[DFT-r2SCAN] BaI4 (space group P-1): lattice constant a = 6.427 Å, lattice constant b = 8.923 Å, lattice constant c = 9.388 Å, density = 4.454 g/cm³, mean distance to the nearest neighbour = 3.152 Å, shortest distance between two atoms = 2.896 Å